Calculated properties

We ran B3LYP-D4/C-PCM with no outer waters on [AsO2(OH)2]- in aqueous media (T-4 geometry, singlet spin state) and found that its shortest bond length from As to oxo is 1.654 Å, its longest bond length from As to oxo is 1.660 Å and its d(As–OH) is 1.787 Å.